First-principles data

crystal  system  method  remark  O K-edge σ_abs at peak 1 of 4 [Mb]  X-ray absorption cross-section σ at the 2nd of 4 O K-edge peaks [Mb]  O K-edge XAS peak height (absolute cross section, 3rd of 4 peaks) [Mb]  O K-edge XAS peak cross-section (peak 4 of 4) [Mb]
amorphous InGaZnO4  O atom (neighbours Zn at 2.02 Å (which has 4 O), In at 2.05 Å (5 O), In at 2.25 Å (5 O), In at 2.34 Å (6 O)), defect-free, quenched sample 5, 1 eV broadening, energy scale calibrated to ZnO's measured peak  r2SCAN with a full core hole  not checked against measurements; a learned potential made the glass  1.16  0.81  0.52  0.44